First-principles data

Calculations on hexagonal Fe2Ga2S5 (space group P63/mmc) with HSE06 hybrid DFT (remark: not the ground state) yield a maximum local spin moment of 3.613 μB. With r2SCAN meta-GGA, we obtain for a (111) slab of MoO2 (molybdenum dioxide) (about 8 Å thick, with S for the outermost O) (remark: doubtful: the cell isn't fully relaxed) a maximum local spin moment of 1.817 μB. With r2SCAN meta-GGA, we obtain for rhombohedral Ca3Gd4O9 (space group R3) a maximum local spin moment of 6.907 μB. With HSE06 hybrid DFT, we obtain for a Se substitutional on I in monoclinic BaTeI (space group C2/m) (1 in 10) a maximum local spin moment of 0.090 μB.